Within PBEsol+DMFT, Co substituting for Cu (8-fold site) in CuFeSb [R3m] (1 in 8) is found to have a maximum PM-phase persistent d-shell moment of 2.403 μ_B and a maximum instantaneous local moment of a d shell of 2.640 μ_B.
A neutral native Cl interstitial in monoclinic MnCl4 [C2/c, No. 15] (supercell size: 30 atoms) was studied in PBEsol+DMFT, where its maximum PM-phase persistent d-shell moment equals 4.049 μ_B and its maximum instantaneous local moment of a d shell equals 4.148 μ_B.
Sb substituting for Ge (site 2 of 2) in Co2Ge3O8 [C2/m] (1 in 6) was studied in PBEsol+DMFT, where its maximum PM-phase persistent d-shell moment equals 2.918 μ_B and its maximum instantaneous local moment of a d shell equals 2.935 μ_B.
Within PBEsol+DMFT, cubic TaCo2Al [Fm-3m, No. 225] is found to have a maximum PM-phase persistent d-shell moment of 0.494 μ_B and a maximum instantaneous local moment of a d shell of 1.456 μ_B.
Within PBEsol+DMFT, Li substituting for Fe in hexagonal NaFeH3 [P63/mmc, No. 194] (substitution level 1/6) is found to have a maximum PM-phase persistent d-shell moment of 2.682 μ_B and a maximum instantaneous local moment of a d shell of 2.807 μ_B.
Within PBEsol+DMFT, O substituting for S (3-fold site) in cubic V4AlS8 [F-43m, No. 216] (3.12% O substitution) (remark: doubtful: the result may owe much to the strain of another method's geometry) is found to have a maximum PM-phase persistent d-shell moment of 1.364 μ_B and a maximum instantaneous local moment of a d shell of 2.128 μ_B.
monoclinic PtNi2Cu3 [Cm, No. 8] was studied in PBEsol+DMFT, where its maximum PM-phase persistent d-shell moment equals 0.337 μ_B, its maximum instantaneous local moment of a d shell equals 1.017 μ_B and its QP mass enhancement equals 1.811.
Within PBEsol+DMFT, the (100) surface of Mn2Ga5 [P4/mbm] (13.0 Å film) is found to have a maximum PM-phase persistent d-shell moment of 3.336 μ_B and a maximum instantaneous local moment of a d shell of 3.521 μ_B.
Within PBEsol+DMFT, hexagonal CoNi3 [P-6m2, No. 187] is found to have a maximum PM-phase persistent d-shell moment of 0.966 μ_B, a maximum instantaneous local moment of a d shell of 1.664 μ_B and a QP mass enhancement of 2.292.
A sheet of Hf2VSnSe8 [P2/m] (2 layers) was studied in PBEsol+DMFT (remark: not the ground state), where its maximum PM-phase persistent d-shell moment equals 1.072 μ_B, its maximum instantaneous local moment of a d shell equals 1.968 μ_B and its QP mass enhancement equals 2.124.
hexagonal GdNiP [P63/mmc, No. 194] was studied in PBEsol+DMFT, where its maximum PM-phase persistent d-shell moment equals 0.024 μ_B and its maximum instantaneous local moment of a d shell equals 0.984 μ_B.
Within PBEsol+DMFT, Ni substituting for Cr (site 1 of 3) in trigonal Cr3HfTi2N6 [P3m1, No. 156] (substitution level 1/12) is found to have a maximum PM-phase persistent d-shell moment of 2.688 μ_B and a maximum instantaneous local moment of a d shell of 2.963 μ_B.
Within PBEsol+DMFT, a neutral vacancy on the Nb sublattice (site 2 of 2) in monoclinic ZrNb4CrC6 [P2/m, No. 10] (supercell size: 24 atoms) (remark: not the ground state) is found to have a maximum PM-phase persistent d-shell moment of 1.317 μ_B and a maximum instantaneous local moment of a d shell of 2.283 μ_B.
The (110) surface of tetragonal Ti2TaZn [P4/mmm, No. 123] (slab thickness = 4.5 Å) was studied in PBEsol+DMFT, where its maximum PM-phase persistent d-shell moment equals 0.297 μ_B, its maximum instantaneous local moment of a d shell equals 1.711 μ_B and its QP mass enhancement equals 1.215.
hexagonal Ti2V2AlN3 [P63/mmc, No. 194] was studied in PBEsol+DMFT, where its maximum PM-phase persistent d-shell moment equals 0.417 μ_B and its maximum instantaneous local moment of a d shell equals 1.892 μ_B.
Within PBEsol+DMFT, Zn substituting for Co in Co2NiAgAl4 [C2/m] (1 in 8) is found to have a maximum PM-phase persistent d-shell moment of 0.322 μ_B and a maximum instantaneous local moment of a d shell of 1.339 μ_B.